bare wurtzite ZnO(10-10), surface Zn atom (bonded to 3 O, and to S of the adsorbate; 0.1 Å above the adsorbate-free surface's top heavy atom; Zn-O 1.91 to 2.01 Å, Zn-adsorbate S 2.43 Å) beside reacted H2S (split into SH (on Zn) and H (on O)), coverage 0.75 per nm² by HSE06 ΔSCF on r2SCAN+rVV10 geometries (remark: its lab check passed, but had no case like this; other products may be lower) => Zn 2p3/2 CLS relative to the substrate component 0.19 eV